Crystal & Space group & System & Theory & Elastic modulus C$_{11}$ [GPa] & Elastic modulus C$_{12}$ [GPa] & Elastic modulus C$_{13}$ [GPa] & Elastic modulus C$_{33}$ [GPa] & Elastic modulus C$_{44}$ [GPa] \\
\hline
InBNP & P3m1 & constrained to the GaBNP lattice & DFT (PBEsol) & 371.6 & 166.9 & 161.9 & 618.3 & -7.63 \\
CaB$_{12}$Si & P4/mmm & - & SevenNet-l3i5 (machine-learned potential) & 328.4 & 52.32 & 56.08 & 350.9 & -22.42 \\